When ordered Zr0.5Ti0.5O2 (Pc, monoclinic) is calculated with PBEsol, the ⟨dNN⟩ (Ti site, 7-fold coordination) is 2.126 Å.